carbon (C) in Fd-3m, #227, point defect Cr_C, charge 0, spin 1, about Td symmetry, nucleus: Cr with 12 C at 1.78 to 2.57 Å, part of the defect and with the most spin; PBEsol on HSE06 geometries; spin density integrated over the atom's Voronoi cell: 1.803 electrons
amorphous In-Zn oxide (In:Zn = 1:5), O atom (neighbours Zn at 1.88 Å (which has 4 O), Zn at 1.92 Å (4 O), In at 2.09 Å (5 O)), defect-free, quenched sample 1, 1 eV broadening, energy scale calibrated to ZnO's measured peak; LAK with a full core hole on r2SCAN geometries (remark: such values missed their lab check; a learned potential made the glass); X-ray absorption peak energy Ep (O K edge, 5th of 5 peaks): 546.7 eV
cleavage of the Si–O bond of Si(OH)3-OH by F⁻ in water, microsolvated by 4 extra waters, 1 mol/L etchant, associative route; r2SCAN-D4/SMD//B3LYP-D4 (remark: this method missed its lab check); Gibbs energy of activation at 25 °C taken as the largest increase from the reactants or any preceding minimum: 60.9 kJ mol⁻¹; per-bond log10 TST rate (rate in s⁻¹) for 1 M etchant at T = 25 °C: 2.1
amorphous In-Ga oxide (In:Ga = 2:1), O atom (bonded to 4 In; 2.59 Å from the defect) at an O vacancy holding two H (charge 0; as two H on metals; the missing O was bonded to 4 In; nearest metals In at 2.2 Å, In at 2.2 Å, In at 2.3 Å, In at 2.4 Å and Ga at 3.7 Å); HSE06 on r2SCAN geometries (remark: such values missed their lab check; a learned potential made the glass); ¹⁷O quadrupole coupling C_Q (eQV_zz/h): 2.42 MHz
fluorinated rutile SnO2(110), with 9.3 F per nm², reaction SnH3* + F* + SiH4(g) → SnH4* + SiH3F(g) at a top Sn atom (originally bonded to 5 O and 1 F), 1.29 nm² cell; rev-vdW-DF2//r2SCAN+rVV10 (remark: not checked against measurements; a state may be metastable; sensitive to the slab's thickness; the last uptake includes an O atom's return to its site); energy of reaction for ligand uptake: -0.18 eV
Ta4N3 in I4/mmm, Ru migration by the interstitial mechanism, vacancy-ordered rock-salt structure; DFT-r2SCAN (remark: not checked against measurements; the ideal crystal is unstable in this method; a lower path may be missing); Em in the (001) plane: 2.91 eV; Em (3D): 3.24 eV; dissolution energy of Ru at the rate-limiting saddle point (reference: bulk ruthenium): 8.96 eV
2H-MoSe2 in P63/mmc, interstitial Ar, with the pure elements as reservoirs; rev-vdW-DF2 with HSE06 band edges (remark: a lower state may be missing; not converged with the cell's size; not checked against measurements); formation energy (EF = Eg/2): 3.40 eV; lowest-formation-energy charge state at midgap: 0.00 e
tetragonal (P42/nmc) Hf0.5Zr0.5O2 with La on 12.5% of the cation sites and compensating vacancies on 3.12% of the O sites, clamped to the polar phase's (111) plane at 0% biaxial strain, in its own lowest orientation, one quasi-random Hf14Zr14La4O62 cell; DFT (LDA) (remark: the same calculation in r2SCAN+rVV10 missed its lab check; the tetragonal cell is distorted, and is tetragonal only on average); total energy difference with respect to the Pca2_1 ferroelectric film: -43.7 meV per formula unit
Ga-O hydrolysis step in acidic wet etching of Ga2O3 (modeled by the GaCl2(H2O)-OGa(OH)2(H2O) cluster) with aqueous H3O⁺, 3 additional explicit water molecules, 1 M etchant, hydrolysis; LC-ωPBE-D3(BJ)/SMD//B3LYP-D4 (remark: this method missed its lab check; the metal has fewer neighbors than in many solids, so may react far more easily than its film; the metal may hold too few waters; ωB97M-V's barriers on metals are below measured ones; forms with a further bridge, which can be much lower, were left out); Gibbs energy of activation at 25 °C taken as the largest increase from the reactants or any preceding minimum: 26.5 kJ mol⁻¹; per-bond log10 TST rate (rate in s⁻¹) for 1 M etchant at T = 25 °C: 8.1
In-Ga-Zn oxide (amorphous, 1:4:1 metal atomic ratio), In atom (with a share of the trapped electrons; neighbours O at 2.07, 2.18, 2.34 and 2.47 Å; nearest metal Ga at 2.64 Å; 1.81 Å from the defect) at an O vacancy (charge 0; the missing O was bonded to 1 In, 1 Ga and 1 Zn; nearest metals Ga at 1.5 Å, In at 1.8 Å, Zn at 2.5 Å, Ga at 3.3 Å and Ga at 3.5 Å); r2SCAN ΔSCF (remark: not checked against measurements; a learned potential made the glass); In 3d XPS binding energy shift vs. the mean over In atoms in the defect-free film: -0.49 eV
RuAl thermal ALD (Ru(acac)3/purge/Al(CH3)3/purge) on the Al-terminated (100) surface of RuAl, doses: 10 Pa for 2 s then 100 Pa for 10 s, with 5 s purges, acac: acetylacetonate; a mean-field microkinetic model on optB88-vdW//rev-vdW-DF2 (worse than guessing on published processes) (remark: this model missed its lab check; the model has no sink for the precursor's carbon, so any that stays limits growth; saturation is unsure, as dense layers rebuild the surface; no growth of RuAl, with solid Al2O3 favoured; that may be false, as this functional puts deposition too far uphill; not yet steady); net areal density of Al atoms added per cycle at 200 °C: 0.0076 atoms/nm²; net areal density of Ru atoms added per cycle at 200 °C: 0.00 atoms/nm²; net areal density of Al atoms added per cycle at 300 °C: 0.026 atoms/nm²
zinc-blende ZnS in F-43m, Li on Zn's site next to a vacancy of Zn, in the lowest form on its migration path; DFT-HSE06 (remark: the pair may not be bound; not checked against measurements); relaxation volume for q = -3, EF at the VBM: -4.9 Å3; relaxation volume in charge state -3 with the Fermi level at the conduction band minimum: -35.2 Å3
O interstitial at SiO2/polar GaN interfaces, 5.1 Å into the GaN from interface 2, the N face, (000-1), of GaN against SiO2, bonded to 4 Ga at charge +2, bonded to 3 Ga at charge -2; DFT-r2SCAN (remark: one site in one model; the same calculation in HSE06 missed its lab check); defect transition level (0/-2) above EV of GaN: 2.18 eV
amorphous Ga-Zn oxide (Ga:Zn = 5:1), O atom (bonded to 3 Ga; 3.82 Å from the defect) at interstitial H (charge -1; as a hydroxyl; nearest metals Zn at 2.5 Å, Ga at 2.5 Å, Zn at 2.6 Å, Ga at 2.8 Å and Ga at 3.0 Å); DFT-r2SCAN (remark: such values missed their lab check; a learned potential made the glass; metals trap two of the electrons); ¹⁷O quadrupole coupling C_Q (eQV_zz/h): 6.31 MHz; EFG asymmetry parameter η: 0.21
fluorinated β-Ga2O3(010), with 11.6 F per nm², ligand transfer F* + AlCl(CH3)2 → Cl* + AlF(CH3)2, which hands Cl to a top Ga atom (originally bonded to 3 F and 2 O; already with 1 Cl in place of as many F), 1.37 nm² cell; ωB97M-V//r2SCAN+rVV10 (remark: not checked against measurements; other bonds change too; the ligand ends on another atom; the surface is metastable, as it has a lower form); reaction energy from the most strongly bound state found to the separated products: 2.33 eV
bare monoclinic HfO2(-111), surface Hf atom (bonded to 6 O, and to N of the adsorbate; 1.1 Å below the adsorbate-free surface's top heavy atom) beside intact adsorbed NF3, coverage 0.76 per nm²; r2SCAN+rVV10 (remark: at best metastable, as a reacted form is lower); smallest bond length d(Hf–O): 2.02 Å; longest Hf–O bond length: 2.24 Å; Hf–N bond length to the adsorbate: 2.59 Å
polar Pca2₁ HfO2 with cation-site fractions of 3.12% Ca and 3.12% Mo, unstressed, a single quasi-random Hf30CaMoO64 supercell, uniform P reversal in which polar and spacer layers trade places; DFT (LDA) (remark: not checked against measurements); energy of the switched state referenced to the as-built state, dopants staying on the same sites: 0.5 meV per formula unit; c-axis spontaneous polarization, half the polarization change on switching: 56.6 μC/cm2
gaseous In(NH3), name: ammineindium; binary-encounter-Bethe (BEB) theory on G0W0 levels//ωB97X-D3(BJ) (remark: this method missed its lab check); maximum total EI cross section: 9.47 Å²
2H-MoSe2 (P63/mmc) with S on 1% of the Se sites (3.2×10²⁰ cm⁻³), bulk layered crystal, periodic array of neutral dopants, at the undoped r2SCAN+rVV10 lattice, no spin-orbit coupling; LAK on r2SCAN+rVV10 geometries (remark: not checked against measurements); energy of the conduction valley at 0.25 of the way from K to H relative to the band edge in the undoped host: 0.172 eV; doped-minus-undoped energy of the conduction valley at 0.25 of the way from K to H relative to the conduction band edge: -0.010 eV; depth of the K hole valley below the top of the valence band in the undoped host: 0.315 eV; Δ depth of the K valence valley below the valence band edge, doped vs. undoped: 0.007 eV
bare Rh(111), band of the antisymmetric Rh-N stretch of N bonded to two C and two Rh (mixed with the skeletal bend at N bonded to two C and two Rh; one mode per cell) at the reacting site before the step NMe2* + H* → HNMe2 (earlier: HNMe2 dissociates at a bond to H), 1.0 nm² cell; r2SCAN+rVV10; average interatomic distance in the bonds that stretch: 2.078 Å; axial component of the bond's Cartesian interatomic force constant: 6.2 eV/Å²; band composition (share of the assigned motion): 39 %
gallium nitride (GaN) in P6_3mc, #186, substitutional Fe on the Ga site at a pure-edge threading dislocation (b = a), Burgers vector 1/3⟨11-20⟩, line along [0001], glide plane (1-100), core structure: 8 ring, one defect per 10.4 Å of line; HSE06 on r2SCAN geometries (remark: the same calculation in r2SCAN missed its lab check in Si); defect–dislocation interaction energy at defect charge q = 0, with attraction counted as positive: 0.43 eV; defect–dislocation interaction energy at defect charge q = +1, with attraction counted as positive: 1.39 eV
(111) face of bare aluminum, ordered monolayer of the sulfonic acid C6H6O3S (R-SO3H → RSO3* + ½ H2, R = phenyl), coverage 3.63 molecules nm⁻², 1 per surface cell; optB88-vdW on rev-vdW-DF2 geometries (remark: not checked against measurements; a thicker slab binds a little more weakly); grafting energy per molecule from the vapour onto the ungrafted surface (favourable when negative): -2.52 eV
m-zirconia, point defect Ni_Zr, charge -2, spin 1, about C1 symmetry, nucleus: O with 3 Zr at 2.11 to 2.21 Å and 1 Ni at 2.21 Å, 2.21 Å from the atom with the most spin; r2SCAN on HSE06 geometries (remark: in a test radical the isotropic part was over 25% off the all-electron value); isotropic ¹⁷O HFCC: -16.9 MHz; ¹⁷O anisotropic hfi parameter (A∥ − a)/2: -3.34 MHz
reaction Ir(acac)(CO)2* → Ir(acac)(CO)* + CO* on Ir(211) precovered with 1.6 acac per nm², 1.82 nm² cell, acac: acetylacetonate; harmonic transition-state theory on optB88-vdW//rev-vdW-DF2 (remark: the same calculation in rev-vdW-DF2 missed its lab check on clean surfaces' barriers; the layer has a lower arrangement that the search missed; the layer rearranges into a higher form than its reference, and a lower one may exist; the search may have missed a lower arrangement of the layer; may be too fast, as any rise to the separated fragments isn't counted); base-10 logarithm of the reaction probability per incident gas molecule at 300 °C, if not blocked by the layer: 0.0